Simulation summary

| Formula | Space group | Case | Theory | Remark | Result |
|---|---|---|---|---|---|
| hexagonal TiAgIn | P6₃/mmc | (112̄0) surface, 9.3 Å film | HSE12s | - | DOS near EF (about ±0.2 eV) 0.769 states/eV per atom |
| trigonal Ga₈P₅As₃ | P3m1 | Ge(Ga) defect (site 2 of 8), 1 in 24 | DFT-PBEsol | doubtful | M_tot per cell 0.250 μB; maximum site-projected spin moment 0.036 μB |
| WMo2Si6 | Fmmm | (010) surface, 7.8 Å film | SG4 | - | electron work function 4.4 eV |
| WC-type molybdenum monocarbide | - | Hf(Mo) defect, 1 in 18 | DFT-r2SCAN | - | lattice parameter a 2.926 angstrom; lattice parameter c 2.825 angstrom; mean dopant–neighbour distance over the 6 closest atoms 2.274 angstrom; lattice volume change on a per-atom basis 1.254 % |